Simulation summary

## CaAuF5 [P-1]
rVV10 results
remark: doubtful
mean electron mass: 3.71 m_e

## monoclinic CsNa2TaTeSe3 [Cm]
HLE17 results
mean electron mass: 1.14 m_e

## monoclinic TlH2N [P21/m], +0.5% biaxial strain in the (001) plane
r2SCAN-L results
mean electron mass: 0.35 m_e

## monoclinic ordered Pb2ZnS1.5Se1.5 [C2/m]
vdW-DF-cx results
remark: doubtful: the gap is so narrow that the bands may be inverted
mean electron mass: 0.25 m_e